First-principles data

Calculations on a monoclinic Ga3Al2N2P3(010) slab (space group Cm) (7.1 Å slab) with HISS yield an ionization energy of 6.25 eV. With rVV10, we obtain for Vac_{I}^{×} (2-fold site) in monoclinic AlBrI2 (space group Cm) (supercell size: 36 atoms) a net spin moment of the cell of 1 μB and a largest spin moment on one atom of 0.119 μB. Calculations on CaInGaF6 (space group P312) with HISS yield a calculated widest gap near the Fermi level of 5.439 eV and a calculated gap between filled and empty levels of 5.439 eV. Calculations on the (100) surface of LaRuNiAs2 (space group P4/nmm) (6.4 Å film) with r2SCAN yield a surface energy of 1.28 J/m². Calculations on a tetragonal Cs2NiBr5(100) slab (space group I4mm) (11.3 Å slab) with r²SCAN+rVV10 yield an electron affinity of 5.74 eV. With PBEsol, we obtain for CuSiAsS (space group R3m) a lowest optical phonon at the zone centre (negative if imaginary) of 70.68 cm⁻¹. With LAK, we obtain for Ag2IrF6 (space group P-31m) (remark: doubtful: it includes the strain energy of another functional's geometry) a formation energy of -1.70 eV per atom. Calculations on a monoclinic InSeO3F(010) slab (space group P2_1/m) (10.2 Å slab) with HSE03 yield an electron affinity of 3.80 eV.